Computed values

At the PBEsol on r2SCAN+rVV10 geometries level, the TiN/o-Hf₀.₅Zr₀.₅O₂/TiN stack in short circuit ((001)-oriented Pca2_1 film, Ti-terminated (111) electrodes) (8 cation planes thick, ordered alloy, rock-salt TiN strained to fit the film, abrupt single-domain model, polarization counted from cubic fluorite, with 1/2 O added and 1/2 H added for each outermost cation at its top interface, polarized away from the top interface) (remark: not checked against measurements; the film became distorted at an interface; the reference film became distorted at an interface; includes any change in the interface's reconstruction) shows an interface hydroxylation energy per OH relative to the stoichiometric interface, from O₂ and H₂ at 0 K, uncorrected of -5.57 eV per OH added. According to RPBE on r2SCAN+rVV10 geometries, the Mo/o-HfO₂/Mo stack in short circuit ((001)-oriented Pca2_1 film, (110)-oriented metal) (8 cation planes thick, bcc Mo strained to fit the film, abrupt single-domain model, polarization counted from cubic fluorite, with 1/2 O added and 1/2 H added for each outermost cation at its top interface, polarized toward the top interface) (remark: not checked against measurements; includes any change in the interface's reconstruction) has an interface hydroxylation energy per OH relative to the stoichiometric interface, from O₂ and H₂ at 0 K, uncorrected of -3.48 eV per OH added. According to LDA on r2SCAN+rVV10 geometries, a shorted capacitor of polar (Pca21) ZrO2 (001) between Mo(110) electrodes (8 cation planes thick, bcc Mo strained to fit the film, abrupt single-domain model, polarization counted from cubic fluorite, with 1/2 O added and 1/2 H added for each outermost cation at its top interface, polarized toward the top interface) (remark: not checked against measurements; includes any change in the interface's reconstruction) has an interface hydroxylation energy per OH relative to the stoichiometric interface, from O₂ and H₂ at 0 K, uncorrected of -5.19 eV per OH added. At the PBEsol on r2SCAN+rVV10 geometries level, a shorted capacitor of polar (Pca21) Hf0.5Zr0.5O2 (001) between RuAl(110) electrodes (8 cation planes thick, ordered alloy, CsCl-type RuAl strained to fit the film, abrupt single-domain model, polarization counted from cubic fluorite, with 1/2 O added and 1/2 H added for each outermost cation at its top interface, polarized toward the top interface) (remark: not checked against measurements; includes any change in the interface's reconstruction) shows an interface hydroxylation energy per OH relative to the stoichiometric interface, from O₂ and H₂ at 0 K, uncorrected of -4.28 eV per OH added.